Calculations on the RuH₂(PF₃)₃ adsorbate on the Al/Ru-terminated RuAl(110) facet with rev-vdW-DF2 (remark: some starts fell apart, so it may be short-lived) yield a shortest bond from adsorbate Ru to surface Al of 2.64 Å, a shortest bond from adsorbate Ru to surface Ru of 3.02 Å, a shortest bond from adsorbate H to surface Ru of 1.78 Å, a shortest bond from adsorbate H to surface Al of 2.01 Å, a longest Ru-P bond length within the adsorbate of 2.23 Å and a longest F-P bond length within the adsorbate of 1.60 Å.